DFT results

Crystal & Space group & Case & Functional & Remark & Result \\
\hline
gas-phase fragmentation of SnH$_{3}$(CF$_{3}$)⁺ to H⁺ and neutral SnH$_{2}$(CF$_{3}$) & - & - & ωB97M-V//ωB97X-D3(BJ) & not checked against measurements & energy change on dissociation at 0 K 6.77 eV \\
gaseous ZrMe4 & - & name: tetramethylzirconium & binary-encounter-Bethe (BEB) theory on Hartree-Fock orbitals with an ωB97M-V threshold & not checked against measurements; Hartree-Fock's electronic state may differ from DFT's & total electron impact ionisation cross-section at 70 eV 17.7 Å²; total electron impact ionisation cross-section at 100 eV 17.0 Å²; total electron impact ionisation cross-section at 200 eV 13.2 Å²; total electron impact ionisation cross-section at 500 eV 7.61 Å²; total electron impact ionisation cross-section at 1000 eV 4.59 Å² \\
aminated m-HfO$_{2}$(001) with 3.8 bridging NH$_{2}$ and 3.8 bridging OH per nm² & - & etch step HF(g) → F (on 1 Hf) + H (on 1 O) (HF splitting its H-F bond, starting over Hf and O), surface unit cell of 1.06 nm² & r²SCAN+rVV10 & not checked against measurements; no saddle was found; the surface is metastable, as it has a lower form & E$_{TS}$ − E$_{IS}$ 0.00 eV \\
amorphous-phase InGaZnO$_{4}$ & - & O atom (bonded to 2 In and 1 Ga at 1.86 to 2.19 Å), defect-free, melt-quenched sample 7 & HSE06 on r²SCAN geometries & such values missed their lab check; a learned potential made the glass & NQCC C_Q for ¹⁷O 4.96 MHz \\
bare α-Al2O3(0001) & - & etch step *OH + *OH → *O + H2O(g) (H2O forming from OH and a neighbouring OH; once the site has reacted with 2 HF), 1.37 nm² cell & HSE06-D3(BJ)//r²SCAN+rVV10 & not checked against measurements; a better way to the gas may need less; the initial surface may have a lower form & overall energy barrier, desorption included (largest energy rise from any state to any later state) 2.82 eV \\
Hf$_{0.5}$Zr$_{0.5}$O$_{2}$ (polar orthorhombic Pca2₁) doped with Ga on 6.25% of the cation sublattice and charge-balanced by vacancies on 1.56% of O sites & - & (001)-oriented film at -1% biaxial strain, single Hf$_{15}$Zr$_{15}$Ga$_{2}$O$_{63}$ special quasirandom structure & r²SCAN & not checked against measurements & tr(ε^S)/3 (static, relative) 24.3; static dielectric constant perpendicular to the film plane at constant strain 28.1; average ion-clamped dielectric constant ε$_{∞}$ 4.82; static k value along the long a-axis at fixed strain 20.1; static dielectric constant along b at fixed strain 24.5; ε$_{33}$^S (static, polar axis c) 28.1 \\
boron solute at the Σ3[1$\bar{1}$0](112) symmetrical tilt grain boundary in body-centered cubic tungsten & - & A = 0.74 nm² per solute & RPBE & only its sign in r2SCAN was checked against measurements & Rice-Wang change in work of separation per solute atom, solute at its most stable site on either fracture surface (negative if embrittling) -0.93 eV \\
monoclinic P21/c HfO$_{2}$ doped with 37.5% Ti on the cation sites & - & no applied stress, one SQS realization with cell contents Hf$_{20}$Ti$_{12}$O$_{64}$ & r²SCAN & not checked against measurements & smallest pseudocubic lattice constant 5.006 angstrom; middle pseudocubic lattice parameter 5.066 angstrom; max(a$_{pc}$, b$_{pc}$, c$_{pc}$) 5.236 angstrom \\
gas-phase reaction ZnH(tBu) → ZnH2 + Me2C=CH2 & - & - & transition-state theory on CCSD(T)//PBE0-D3(BJ) & not checked against measurements & log10 of the high-pressure-limit rate constant in s⁻¹ at 200 °C -7.2; log10 of the high-pressure-limit rate constant in s⁻¹ at 300 °C -3.5; log10 of the high-pressure-limit rate constant in s⁻¹ at 400 °C -0.9 \\
tetragonal zirconium silicide (Zr$_{2}$Si) & I4/mcm & Si–vacancy pair on the Zr sublattice & r²SCAN & not checked against measurements; its lowest form is Si vacancy plus 2 × Si on Zr's site; a lower path may exist; uses lower magnetic states in which it wasn't relaxed & activation volume of migration in the basal plane 11.7 Å3; in-plane attempt frequency ν* (Vineyard), basal plane 1.2 THz; absolute value of the imaginary vibrational frequency at the transition state for diffusion within the basal plane 2.3 THz \\
(2×2) phase of fcc-site O on Ir(111) at 1/4 ML coverage & - & C atom (bonded to 3 H and C; one of 2 alike) of intact adsorbed acetylacetone (enol), adsorbed at a surface density of 0.98 × 10¹⁴ per cm² & r²SCAN ΔSCF on r²SCAN+rVV10 geometries & its lab check passed, but had no case like this; a bond of the surface opens & C 1s binding energy (referenced to the Fermi level, calibrated to one measured line) 284.11 eV \\
aqueous scission of the indium–nitrogen bond in In(OH)$_{2}$(H$_{2}$O)-NHIn(OH)$_{2}$(H$_{2}$O) (a molecular model for InN) by HF in the presence of H$_{3}$O⁺ & - & explicit solvation by 3 extra waters, 1 molar etchant in preassociated form, bond from metal to entering group formed first & ωB97M-V/SMD//B3LYP-D4 & this method missed its lab check; the change with temperature is unreliable; the metal has fewer neighbors than in many solids, so may react far more easily than its film; the metal may hold too few waters; ωB97M-V's barriers on metals are below measured ones; forms with a further bridge, which can be much lower, were left out & Gibbs free energy of activation ΔG‡ at 80 °C for the greatest climb from the reactants or any previously reached minimum 70.0 kJ mol⁻¹; log10 of the Eyring rate constant per bond (s⁻¹) at 80 °C and 1 M preassociated etchant 2.5 \\
Ru(0001)-(2×2) with 0.25 ML of O in hcp sites & - & Cl atom (bonded to Si; one of 3 alike) of intact adsorbed Si2Cl6, adsorbed at a surface density of 0.99 × 10¹⁴ per cm² & PBEsol ΔSCF on r²SCAN+rVV10 geometries & its lab check passed, but had no case like this; at best metastable, as a reacted form is lower & Cl 2p3/2 binding energy (referenced to the Fermi level, calibrated to one measured line) 199.11 eV \\
transfer of the acetylacetonate ligand from adsorbed Al(N(CH$_{3}$)$_{2}$)2(acac) to the Al/Rh-terminated RhAl(110) surface to leave adsorbed Al(N(CH$_{3}$)$_{2}$)2 & - & acac: acetylacetonate & harmonic transition-state theory on optB88-vdW//rev-vdW-DF2 & the same calculation in rev-vdW-DF2 missed its lab check on barriers; the saddle has no imaginary mode on a rigid slab; the barrier may be too low, as DFT didn't follow the whole path; a much lower path may exist & lg(k$_{fwd}$/s⁻¹) at 200 °C 0.1; lg(k$_{fwd}$/s⁻¹) at 300 °C 2.7; lg(k$_{fwd}$/s⁻¹) at 400 °C 4.5; base-10 logarithm of the per-site reverse rate constant in s⁻¹ at 300 °C and unit coverages 5.1; log10 of the reaction probability per gas-surface collision at 300 °C -0.2 \\
amorphous In-Ga-Zn oxide (In:Ga:Zn = 1:2:1) & - & Ga atom (neighbours O at 1.85, 1.88, 1.89 and 1.92 Å; nearest metal Zn at 2.77 Å; 2.91 Å from the defect) at an O vacancy (charge +2; the missing O was bonded to 1 In and 2 Ga; nearest metals In at 1.8 Å, Ga at 2.1 Å, Ga at 2.9 Å, Zn at 3.2 Å and Ga at 3.3 Å) & r²SCAN & such values missed their lab check; a learned potential made the glass & ⁷¹Ga quadrupolar coupling constant C_Q 13.9 MHz; quadrupole asymmetry parameter η 0.21 \\
EtOH adsorbed on bare GaN(10-10) & - & non-dissociative adsorption, θ = 1.01 nm⁻² & HSE06-D3//r²SCAN+rVV10 & not checked against measurements; at best metastable, as a reacted form is lower in r2SCAN+rVV10 & E$_{ads}$ (negative for stable adsorption) -1.71 eV \\